First-principles data

Compound & Space group & Method & Remark & ε$_{∞}$ (scissor-corrected to the HSE06 gap) & Static dielectric constant with the band gap corrected to the HSE06 value \\
\hline
BaS$_{3}$ & P$\bar{4}$2$_{1}$m, No. 113 & PBEsol, with the gap widened to HSE06's & - & 5.3 & 13.2 \\
CsErTe$_{2}$ & P6$_{3}$/mmc, No. 194 & PBEsol, with the gap widened to HSE06's & 4f levels left out & 6.2 & 14.7 \\